First-principles data

| Formula | Symmetry | Theory | Cell volume per atom [Å³/atom] |
|---|---|---|---|
| Tl2InPuS4 | P2/m | r2SCAN+rVV10 | 25 |